Computed values

* Sr2BiSbO6 (R-3), at 8 GPa: PBEsol+D3 (remark: doubtful) hole mass (harmonic mean over directions) 1.198 m_e
* MgPb3SnS5 (R3m): DFT (r2SCAN) hole mass (harmonic mean over directions) 0.190 m_e
* KCN (R3m, #160): TPSS hole mass (harmonic mean over directions) 3.545 m_e
* SnAl₄SiSe₂ (I4̄, #82): mBEEF hole mass (harmonic mean over directions) 0.526 m_e
* Rb2GeClBr5 (I4mm), +0.8% biaxial strain in the (001) plane: MGGAC (remark: doubtful) hole mass (harmonic mean over directions) 1.431 m_e
* Rb₄F₃Br (Pmmm, #47): SOGGA11 (remark: doubtful) hole mass (harmonic mean over directions) 7.390 m_e
* ordered MgS₀.₅Te₀.₅ (I4̄2d, #122): HLE17 hole mass (harmonic mean over directions) 1.116 m_e
* ScTlTe2O8 (P-3m1): DFT (r2SCAN) (remark: doubtful) hole mass (harmonic mean over directions) 2.342 m_e
* CsBrF₆ (R3̄m, #166), +1.5% axial strain in the [0001] direction: GLLB-SC (remark: doubtful) hole mass (harmonic mean over directions) 6.698 m_e
* pyrite-type SiN₂, biaxial ε∥ = -1.2%, (001) plane: DFT (r2SCAN) (remark: doubtful) hole mass (harmonic mean over directions) 0.711 m_e
* Zn₂HgPbSe₄ (P3m1, #156): SCAN (remark: doubtful: the cell isn't fully relaxed) hole mass (harmonic mean over directions) 0.642 m_e
* CaBSbO₅ (P3₁21, #152): DFT (PBEsol) (remark: doubtful) hole mass (harmonic mean over directions) 1.728 m_e